First-principles data

When Ca2SF2 in P-3m1 is calculated with DFT-r2SCAN, the mass density is 2.875 g/cc, the nearest-neighbor distance averaged over all atoms is 2.444 angstrom, the lattice parameter a is 3.921 angstrom, the lattice parameter c is 6.514 angstrom and the average distance from the Ca site to its 4 nearest neighbors is 2.389 angstrom.
We ran DFT-r2SCAN on ordered Cd0.25Zn0.75Se in R3m, no. 160 and found that its mass density is 5.362 g/cc, its nearest-neighbor distance averaged over all atoms is 2.472 angstrom, its lattice parameter a is 4.076 angstrom, its lattice parameter c is 40.31 angstrom and its average distance from the Se site to its 4 nearest neighbors is 2.507 angstrom.
When ZrW3S7Se in P3m1, no. 156 is calculated with r2SCAN+rVV10, the mass density is 6.784 g/cc, the nearest-neighbor distance averaged over all atoms is 2.462 angstrom, the lattice parameter a is 3.367 angstrom, the lattice parameter c is 23.59 angstrom and the average distance from the W site to its 6 nearest neighbors is 2.454 angstrom.
We ran DFT-HSE06 on CsBaBr3 in Pnma, no. 62 and found that its mass density is 3.974 g/cc, its nearest-neighbor distance averaged over all atoms is 3.308 angstrom, its lattice parameter a is 8.691 angstrom, its b lattice parameter is 4.994 angstrom, its lattice parameter c is 19.64 angstrom and its average distance from the Ba site to its 6 nearest neighbors is 3.281 angstrom. Experiment gives CsBaBr3 (phase not stated) a density of 3.8 g/cm³ (single crystal, Eu-doped).